Computed values

When SnGe7 (space group Pmm2) is calculated with DFT (PBE), the heat of formation is 0.0 eV atom⁻¹. When PdCo₂Fe₂ (space group R3m) is calculated with MACE-MPA-0 (machine-learned potential), the heat of formation is 0.1 eV atom⁻¹. We ran DFT (PBE) on Mn₃S₄ (space group Fd3̄m) (remark: not the ground state) and found that its heat of formation is -0.5 eV atom⁻¹. When GaAlPSb (space group R3m) is calculated with DFT (PBE), the heat of formation is -0.3 eV atom⁻¹. We ran r2SCAN meta-GGA on V3Te4 (space group P63/m) and found that its heat of formation is -0.3 eV atom⁻¹. When Ag₃RbO₂ (space group P3̄m1) is calculated with DFT-LDA (remark: doubtful: it includes the strain energy of another functional's geometry), the heat of formation is -0.4 eV atom⁻¹. When double perovskite cesium silver indium bromide (space group Fm3̄m) is calculated with SevenNet-0+D3(BJ) (machine-learned potential), the heat of formation is -1.4 eV atom⁻¹. When In4Se3S (space group P-6m2) is calculated with PBE+D3(BJ), the heat of formation is -0.5 eV atom⁻¹.